DFT results

At the DFT-r2SCAN level, Sc4Rh2Ag (space group R-3m) shows a wavelength of the dip in reflectivity of 450 nm and a reflectance at the dip of 37 %.
According to DFT-r2SCAN, cubic Mg1 Pd1 Y1 Zn1 (space group F-43m, cubic) has a wavelength of the dip in reflectivity of 470 nm and a reflectance at the dip of 21 %.